Calculated properties

Task: estimate the PET-OMAD-S (machine-learned potential) result for 4H-BaRuO3 (+3% biaxial strain in the (0001) plane, other dimensions held).
Answer: strain-induced change in total energy 19.38 meV per atom and average in-plane stress (tensile positive) 7.217 GPa

Q: What does PBEsol give for ScInAlN3 (space group Imm2) (-0.5% uniaxial strain along [001])?
A: The strain-induced change in total energy is 0.355 meV per atom and the tension-positive uniaxial stress is -1.816 GPa.

Q: What does GFN1-xTB (tight binding) give for GaAlAs2 (space group P3m1, trigonal) (+1.5% biaxial strain in the (0001) plane)?
A: The strain-induced change in total energy is 4.170 meV per atom and the average in-plane stress (tensile positive) is 1.890 GPa.

Q: What does PET-OMAD-S (machine-learned potential) give for PdAu2In3 (space group Cmmm, orthorhombic) (-3% biaxial strain in the (100) plane, other dimensions held) (remark: doubtful: it relaxed to a cell whose proportions differ from the given one's by over 8%)?
A: The strain-induced change in total energy is 23.30 meV per atom and the average in-plane stress (tensile positive) is -6.661 GPa.

Task: estimate the EDIP (force field) result for 21R-SiC (space group R3m) (+1.5% uniaxial strain along [0001]).
Answer: strain-induced change in total energy 2.955 meV per atom and tension-positive uniaxial stress 6.085 GPa

Task: estimate the CHGNet 0.3.0+D3(BJ) (machine-learned potential) result for La4Ti3O12 (space group R-3, rhombohedral) (-2.25% biaxial strain in the (0001) plane).
Answer: strain-induced change in total energy 10.95 meV per atom and average in-plane stress (tensile positive) -6.507 GPa

Task: estimate the PET-MAD-S 1.6 (machine-learned potential) result for HfTaAlC (space group P-3m1, trigonal) (+2.4% uniaxial strain along [0001]).
Answer: strain-induced change in total energy 4.648 meV per atom and tension-positive uniaxial stress 3.663 GPa

Q: What does GFN1-xTB (tight binding) give for In4SbAs3 (space group P3m1, trigonal) (+0.8% biaxial strain in the (0001) plane)?
A: The strain-induced change in total energy is 0.977 meV per atom and the average in-plane stress (tensile positive) is 0.652 GPa.

Task: estimate the SevenNet-0 (machine-learned potential) result for LaAl3C3 (space group P6_3/mmc, hexagonal) (+1.2% biaxial strain in the (0001) plane).
Answer: strain-induced change in total energy 3.268 meV per atom and average in-plane stress (tensile positive) 3.197 GPa

Q: What does revPBE+D3(BJ) give for hexagonal close-packed Ag (-2% biaxial strain in the (0001) plane) (remark: doubtful)?
A: The strain-induced change in total energy is 10.40 meV per atom.

Task: estimate the PBEsol result for Cd4SSeTe2 (space group Pm, monoclinic) (+3% biaxial strain in the (001) plane).
Answer: strain-induced change in total energy 10.39 meV per atom and average in-plane stress (tensile positive) 1.879 GPa

Q: What does PBE give for a 2D sheet of ZrSnS2Se2 (-3% biaxial strain in its plane)?
A: The strain-induced change in total energy is 18.37 meV per atom and the avg. in-plane σ_2D (tension > 0) is -2.498 N/m.

Q: What does MACE-MPA-0 (machine-learned potential) give for NiAs-type NiSb (+2% uniaxial strain along [0001])?
A: The strain-induced change in total energy is 3.074 meV per atom and the tension-positive uniaxial stress is 2.696 GPa.

Q: What does revPBE+D3(BJ) give for Ba2AgSb (space group Fm-3m) (+3.38% shear strain between [110] and [001])?
A: The strain-induced change in total energy is 2.828 meV per atom and the shear component of the stress tensor is 0.804 GPa.

Q: What does PBE give for CdZnS2 (space group P-4m2, tetragonal) (-3% uniaxial strain along [100])?
A: The strain-induced change in total energy is 4.661 meV per atom and the tension-positive uniaxial stress is -2.046 GPa.

Task: estimate the PET-OMAD-S (machine-learned potential) result for hexagonal WO3 (space group P6/mmm) (+3% uniaxial strain along [1-100], other dimensions held).
Answer: strain-induced change in total energy 15.04 meV per atom and tension-positive uniaxial stress 10.51 GPa